First-principles data

According to DFT-r2SCAN, SrZn2Al4 [Cmmm, #65] has a Fermi-level DOS projected onto Sr 4d orbitals (per eV per Sr atom) of 0.30, a Fermi-level DOS projected onto Zn 3d orbitals (per eV per Zn atom) of 0.008 and a Fermi-level DOS projected onto Al 3p orbitals (per eV per Al atom) of 0.25.

According to DFT-r2SCAN, La3Ir2Zn [Pnma, #62] has a Fermi-level DOS projected onto La 5d orbitals (per eV per La atom) of 0.96, a Fermi-level DOS projected onto La 4f orbitals (per eV per La atom) of 0.094, a Fermi-level DOS projected onto Ir 5d orbitals (per eV per Ir atom) of 0.27 and a Fermi-level DOS projected onto Zn 3d orbitals (per eV per Zn atom) of 0.012.

According to r²SCAN+rVV10, La3SbSe2 [Immm, #71] has a Fermi-level DOS projected onto La 5d orbitals (per eV per La atom) of 0.70, a Fermi-level DOS projected onto La 4f orbitals (per eV per La atom) of 0.16, a Fermi-level DOS projected onto Sb 5s orbitals (per eV per Sb atom) of 0.003, a Fermi-level DOS projected onto Sb 5p orbitals (per eV per Sb atom) of 0.10 and a Fermi-level DOS projected onto Se 4p orbitals (per eV per Se atom) of 0.054.

At the DFT-r2SCAN level, Hf4AuC2 [Cmcm, #63] shows a Fermi-level DOS projected onto Hf 5d orbitals (per eV per Hf atom) of 0.52, a Fermi-level DOS projected onto Au 5d orbitals (per eV per Au atom) of 0.13 and a Fermi-level DOS projected onto C 2p orbitals (per eV per C atom) of 0.094.

At the DFT-r2SCAN level, LaHfSn [P4/nmm] shows a Fermi-level DOS projected onto La 5d orbitals (per eV per La atom) of 0.48, a Fermi-level DOS projected onto La 4f orbitals (per eV per La atom) of 0.055, a Fermi-level DOS projected onto Hf 5d orbitals (per eV per Hf atom) of 0.83, a Fermi-level DOS projected onto Sn 5s orbitals (per eV per Sn atom) of 0.008 and a Fermi-level DOS projected onto Sn 5p orbitals (per eV per Sn atom) of 0.13.

At the DFT-r2SCAN level, Pd4Te [Fdd2, #43] shows a Fermi-level DOS projected onto Pd 4d orbitals (per eV per Pd atom) of 0.54, a Fermi-level DOS projected onto Te 5s orbitals (per eV per Te atom) of 0.087 and a Fermi-level DOS projected onto Te 5p orbitals (per eV per Te atom) of 0.63.

According to DFT-r2SCAN, BaZn2Al6 [P4/mmm, #123] has a Fermi-level DOS projected onto Ba 5d orbitals (per eV per Ba atom) of 0.27, a Fermi-level DOS projected onto Zn 3d orbitals (per eV per Zn atom) of 0.010 and a Fermi-level DOS projected onto Al 3p orbitals (per eV per Al atom) of 0.26.

At the DFT-r2SCAN level, HfCoIr [Imma, #74] shows a Fermi-level DOS projected onto Hf 5d orbitals (per eV per Hf atom) of 0.45, a Fermi-level DOS projected onto Co 3d orbitals (per eV per Co atom) of 0.49 and a Fermi-level DOS projected onto Ir 5d orbitals (per eV per Ir atom) of 0.24.

According to DFT-r2SCAN, Sr6PtAg5 [Cmmm] has a Fermi-level DOS projected onto Sr 4d orbitals (per eV per Sr atom) of 0.95, a Fermi-level DOS projected onto Pt 5d orbitals (per eV per Pt atom) of 0.12 and a Fermi-level DOS projected onto Ag 4d orbitals (per eV per Ag atom) of 0.028.

At the DFT-r2SCAN level, SrIr2Sn2 [P4/nmm] shows a Fermi-level DOS projected onto Sr 4d orbitals (per eV per Sr atom) of 0.37, a Fermi-level DOS projected onto Ir 5d orbitals (per eV per Ir atom) of 0.45, a Fermi-level DOS projected onto Sn 5s orbitals (per eV per Sn atom) of 0.053 and a Fermi-level DOS projected onto Sn 5p orbitals (per eV per Sn atom) of 0.37.

At the DFT-r2SCAN level, Ti4CoZn [P4/mmm] shows a Fermi-level DOS projected onto Ti 3d orbitals (per eV per Ti atom) of 0.57, a Fermi-level DOS projected onto Co 3d orbitals (per eV per Co atom) of 0.21 and a Fermi-level DOS projected onto Zn 3d orbitals (per eV per Zn atom) of 0.011.

According to DFT-r2SCAN, Pd3Cu3Al2 [Pmmm] has a Fermi-level DOS projected onto Pd 4d orbitals (per eV per Pd atom) of 0.16, a Fermi-level DOS projected onto Cu 3d orbitals (per eV per Cu atom) of 0.12 and a Fermi-level DOS projected onto Al 3p orbitals (per eV per Al atom) of 0.39.

According to DFT-r2SCAN, YPd4Zn3 [R-3m, #166] has a Fermi-level DOS projected onto Y 4d orbitals (per eV per Y atom) of 0.64, a Fermi-level DOS projected onto Pd 4d orbitals (per eV per Pd atom) of 0.20 and a Fermi-level DOS projected onto Zn 3d orbitals (per eV per Zn atom) of 0.008.

According to r²SCAN+rVV10, La3P2Se [Immm, #71] has a Fermi-level DOS projected onto La 5d orbitals (per eV per La atom) of 0.45, a Fermi-level DOS projected onto La 4f orbitals (per eV per La atom) of 0.067, a Fermi-level DOS projected onto P 3p orbitals (per eV per P atom) of 0.068 and a Fermi-level DOS projected onto Se 4p orbitals (per eV per Se atom) of 0.045.

According to r²SCAN+rVV10, SrLa4As5 [Immm, #71] has a Fermi-level DOS projected onto Sr 4d orbitals (per eV per Sr atom) of 0.22, a Fermi-level DOS projected onto La 5d orbitals (per eV per La atom) of 0.17, a Fermi-level DOS projected onto La 4f orbitals (per eV per La atom) of 0.13, a Fermi-level DOS projected onto As 4s orbitals (per eV per As atom) of 0.002 and a Fermi-level DOS projected onto As 4p orbitals (per eV per As atom) of 0.92.

According to DFT-r2SCAN, Hf2Ir3In2 [R-3m] has a Fermi-level DOS projected onto Hf 5d orbitals (per eV per Hf atom) of 0.21, a Fermi-level DOS projected onto Ir 5d orbitals (per eV per Ir atom) of 0.19, a Fermi-level DOS projected onto In 5s orbitals (per eV per In atom) of 0.035 and a Fermi-level DOS projected onto In 5p orbitals (per eV per In atom) of 0.17.

At the DFT-r2SCAN level, YAuAl2 [Cmcm, #63] shows a Fermi-level DOS projected onto Y 4d orbitals (per eV per Y atom) of 0.50, a Fermi-level DOS projected onto Au 5d orbitals (per eV per Au atom) of 0.064 and a Fermi-level DOS projected onto Al 3p orbitals (per eV per Al atom) of 0.17.

At the r²SCAN+U level, BaYMn2O5 [P4/mmm, #123] shows a Fermi-level DOS projected onto Ba 5d orbitals (per eV per Ba atom) of 0.002, a Fermi-level DOS projected onto Y 4d orbitals (per eV per Y atom) of 0.006, a Fermi-level DOS projected onto Mn 3d orbitals (per eV per Mn atom) of 0.20 and a Fermi-level DOS projected onto O 2p orbitals (per eV per O atom) of 0.056.

At the DFT-r2SCAN level, MgNb2Pd9 [P4/mmm, #123] shows a Fermi-level DOS projected onto Nb 4d orbitals (per eV per Nb atom) of 0.84 and a Fermi-level DOS projected onto Pd 4d orbitals (per eV per Pd atom) of 0.079.

According to DFT-r2SCAN, Ni2ZnP [Pnma, #62] has a Fermi-level DOS projected onto Ni 3d orbitals (per eV per Ni atom) of 0.30, a Fermi-level DOS projected onto Zn 3d orbitals (per eV per Zn atom) of 0.007 and a Fermi-level DOS projected onto P 3p orbitals (per eV per P atom) of 0.21.

According to DFT-r2SCAN, Ce4Rh12Si [Im-3m, #229] has a Fermi-level DOS projected onto Ce 5d orbitals (per eV per Ce atom) of 0.36, a Fermi-level DOS projected onto Ce 4f orbitals (per eV per Ce atom) of 0.47, a Fermi-level DOS projected onto Rh 4d orbitals (per eV per Rh atom) of 0.94 and a Fermi-level DOS projected onto Si 3p orbitals (per eV per Si atom) of 0.15.

At the DFT-r2SCAN level, Rb2AlTe3O12 [R-3m, #166] shows a Fermi-level DOS projected onto Al 3p orbitals (per eV per Al atom) of 0.011, a Fermi-level DOS projected onto Te 5s orbitals (per eV per Te atom) of 0.001, a Fermi-level DOS projected onto Te 5p orbitals (per eV per Te atom) of 0.011 and a Fermi-level DOS projected onto O 2p orbitals (per eV per O atom) of 0.41.

At the DFT-r2SCAN level, NiPt4CuGa2 [P4/mmm, #123] shows a Fermi-level DOS projected onto Ni 3d orbitals (per eV per Ni atom) of 1.35, a Fermi-level DOS projected onto Pt 5d orbitals (per eV per Pt atom) of 0.31, a Fermi-level DOS projected onto Cu 3d orbitals (per eV per Cu atom) of 0.10, a Fermi-level DOS projected onto Ga 4s orbitals (per eV per Ga atom) of 0.044 and a Fermi-level DOS projected onto Ga 4p orbitals (per eV per Ga atom) of 0.23.

According to DFT-r2SCAN, HfNiP2 [P4/nmm] has a Fermi-level DOS projected onto Hf 5d orbitals (per eV per Hf atom) of 0.21, a Fermi-level DOS projected onto Ni 3d orbitals (per eV per Ni atom) of 0.44 and a Fermi-level DOS projected onto P 3p orbitals (per eV per P atom) of 0.20.